Formula, Symmetry, Case, Method, Remark, Result
Fe3GeTe2, P63/mmc, -, PBEsol+DMFT, -, largest paramagnetic-state d-shell local moment at long times 2.007 μB; max. instantaneous d moment 2.448 μB
IrRh2Ni5, #139, "indium on the iridium site, 1/4 substitution", PBEsol+DMFT, -, largest paramagnetic-state d-shell local moment at long times 0.369 μB; max. instantaneous d moment 1.241 μB
MgSc2Co, P4/mmm, -, PBEsol+DMFT, -, largest paramagnetic-state d-shell local moment at long times 0.320 μB; max. instantaneous d moment 1.431 μB; QP mass enhancement 1.316
Ni8Cu(110) surface, #139, 10.4 Å thick film, PBEsol+DMFT, -, largest paramagnetic-state d-shell local moment at long times 0.740 μB; max. instantaneous d moment 1.038 μB; QP mass enhancement 3.507
K2MnGeF6(10-10) surface, #148, 5.2 Å thick film, PBEsol+DMFT, -, largest paramagnetic-state d-shell local moment at long times 4.897 μB; max. instantaneous d moment 4.907 μB
Ni2PtF8, -, "(001) thin film, thickness ≈ 8 Å, indices referred to the ordered cell, Cl substituted for the outermost F", PBEsol+DMFT, -, largest paramagnetic-state d-shell local moment at long times 1.924 μB; max. instantaneous d moment 1.947 μB
FeCo6P4, #187, "neutral vacancy on the cobalt sublattice (4-fold site), supercell size: 33 atoms", PBEsol+DMFT, not the ground state, largest paramagnetic-state d-shell local moment at long times 2.359 μB; max. instantaneous d moment 2.592 μB
Ta2N, #162, "vanadium on the tantalum site, 1/18 substitution", PBEsol+DMFT, -, largest paramagnetic-state d-shell local moment at long times 0.277 μB; max. instantaneous d moment 1.833 μB
CrPt2Al4, #12, "silicon on the aluminum site (11-fold site), 1/24 substitution", PBEsol+DMFT, -, largest paramagnetic-state d-shell local moment at long times 3.011 μB; max. instantaneous d moment 3.323 μB
PdTaF6, #12, "two-dimensional structure, 1 monolayer", PBEsol+DMFT, -, largest paramagnetic-state d-shell local moment at long times 0.954 μB; max. instantaneous d moment 0.997 μB
CoNi5Cu4, P4/mmm, "Zn substituting for Cu (site 2 of 2), 12.5% Zn", PBEsol+DMFT, -, largest paramagnetic-state d-shell local moment at long times 1.106 μB; max. instantaneous d moment 1.685 μB
double perovskite NaLa2RuO6, -, -, PBEsol+DMFT, not the ground state, largest paramagnetic-state d-shell local moment at long times 2.361 μB; max. instantaneous d moment 2.675 μB
FeNbGe2(100) surface, #129, 7.2 Å thick film, PBEsol+DMFT, -, largest paramagnetic-state d-shell local moment at long times 1.655 μB; max. instantaneous d moment 2.241 μB; QP mass enhancement 3.041
Fe3Pt2Pd, P2/m, "(001) surface, 19.6 Å film", PBEsol+DMFT, -, largest paramagnetic-state d-shell local moment at long times 2.850 μB; max. instantaneous d moment 2.981 μB
ZrPtSe2Te2, P-3m1, "V substituting for Pt, 1 in 4", PBEsol+DMFT, -, largest paramagnetic-state d-shell local moment at long times 1.305 μB; max. instantaneous d moment 2.219 μB
Fe2Rh2Pt5(010) surface, #69, 11.4 Å thick film, PBEsol+DMFT, -, largest paramagnetic-state d-shell local moment at long times 2.840 μB; max. instantaneous d moment 3.008 μB